Q: What does r2SCAN meta-GGA give for PbPtO₃ [Pnma, orthorhombic]?
A: The ΔHf is -0.88 eV atom⁻¹.

Task: estimate the r2SCAN meta-GGA result for LiSc2CoC4 [Immm].
Answer: ΔHf -0.27 eV atom⁻¹

Task: estimate the r2SCAN+rVV10 result for PtSn₃SiO₄ [R3m, rhombohedral].
Answer: ΔHf -1.77 eV atom⁻¹

Q: What does r2SCAN meta-GGA give for LiCu3Zn2 [P-62m]?
A: The ΔHf is -0.09 eV atom⁻¹.

Task: estimate the r2SCAN meta-GGA result for Hf₆RuAl₂ [P-62m, hexagonal].
Answer: ΔHf -0.38 eV atom⁻¹

Q: What does r2SCAN+rVV10 give for BaMgBiSb [P4/nmm, tetragonal]?
A: The ΔHf is -0.90 eV atom⁻¹.

Experiment gives AgInTe2 (I-42d) a formation enthalpy of -123 kJ/mol.
Q: What does HSE06 hybrid DFT give for AgInTe₂ (silver indium ditelluride) [P-4m2, tetragonal]?
A: The ΔHf is -0.41 eV atom⁻¹.

Task: estimate the DFT (PBEsol) result for NiSi₃ [R3m, rhombohedral].
Answer: ΔHf -0.23 eV atom⁻¹